Compound	Symmetry	System	Functional	Surface energy per unit area [J m-2]
NbW2CrP2 (110) surface	P4mm	film thickness 4.5 Å	PET-OMat-S (machine-learned potential)	1.76